Simulation summary

According to PBEsol, Fe2Hf in No. 227 has a density of states N(E) averaged over approximately EF ± 0.2 eV of 0.818 states/eV per atom, a degree of spin polarisation around EF of -6.24 % and a max. atomic spin moment ms of 1.723 μB.
According to r²SCAN, AlCu3Mn4 in No. 71 (under 3 GPa) has a density of states N(E) averaged over approximately EF ± 0.2 eV of 0.706 states/eV per atom.
According to rev-vdW-DF2, Mo3Nb2 in No. 12 has a density of states N(E) averaged over approximately EF ± 0.2 eV of 0.585 states/eV per atom.
At the r²SCAN level, SSn3 in No. 25 (+1% isotropic strain within the (001) plane) (remark: doubtful: the k-mesh, or the interpolation on it, may be too coarse) shows a density of states N(E) averaged over approximately EF ± 0.2 eV of 0.341 states/eV per atom and an average band velocity magnitude at EF of 8.293 10⁵ m/s.
At the r²SCAN level, Al4CoNiRu2 in No. 99 (using the Ru2PtNiAl4 cell parameters) shows a density of states N(E) averaged over approximately EF ± 0.2 eV of 0.527 states/eV per atom, an arithmetic mean of the Voigt and Reuss shear moduli of 99.80 GPa, a modulus of elasticity (Hill average) of 246.6 GPa, a stiffness matrix element C11 of 255.1 GPa, a stiffness matrix element C12 of 99.71 GPa and a stiffness matrix element C13 of 97.71 GPa.
At the LDA level, N4Ta2VW in No. 156 shows a density of states N(E) averaged over approximately EF ± 0.2 eV of 0.259 states/eV per atom.
At the PBEsol level, NNi8 in No. 225 (+0.5% [001] uniaxial strain) shows a density of states N(E) averaged over approximately EF ± 0.2 eV of 1.395 states/eV per atom, a degree of spin polarisation around EF of -41.26 %, a max. atomic spin moment ms of 0.606 μB, a magnetocrystalline anisotropy energy (MAE, easy axis positive) of -0.002 meV atom⁻¹, a MCA energy density (+ easy axis, − easy plane) of -0.027 MJ/m³ and an orbital moment of the most magnetic element of 0.021 μB.
According to PBEsol, CoMoNi2Si5 in No. 44 has a density of states N(E) averaged over approximately EF ± 0.2 eV of 0.567 states/eV per atom.
At the HSE06 level, Cd3OSn in No. 221 (using the Ca3SnO cell parameters) shows a density of states N(E) averaged over approximately EF ± 0.2 eV of 0.334 states/eV per atom.
At the HSE12s level, Al2Fe3Sn in No. 164 shows a density of states N(E) averaged over approximately EF ± 0.2 eV of 0.269 states/eV per atom, a degree of spin polarisation around EF of -47.30 % and a max. atomic spin moment ms of 2.701 μB.
According to LDA, elpasolite Cs2F6KV has a density of states N(E) averaged over approximately EF ± 0.2 eV of 0.822 states/eV per atom, a degree of spin polarisation around EF of 100 % and a max. atomic spin moment ms of 1.813 μB.
According to BLYP, Cs4PtO4 in C2/m (+1.5% biaxial strain in the (001) plane) has a density of states N(E) averaged over approximately EF ± 0.2 eV of 1.373 states/eV per atom.
At the HSE06 level, V6CuTeSe in P-6 (on the lattice of Ti6CuTeSe) shows a density of states N(E) averaged over approximately EF ± 0.2 eV of 0.612 states/eV per atom.
According to WC, P2PbPd7 in No. 139 (+1.2% isotropic strain within the (001) plane) (remark: doubtful) has a density of states N(E) averaged over approximately EF ± 0.2 eV of 0.459 states/eV per atom.
At the LDA level, HfNb4 in No. 12 shows a density of states N(E) averaged over approximately EF ± 0.2 eV of 1.442 states/eV per atom.
At the r²SCAN level, Mo4SnV in No. 65 (under 1.5 GPa) shows a density of states N(E) averaged over approximately EF ± 0.2 eV of 0.918 states/eV per atom.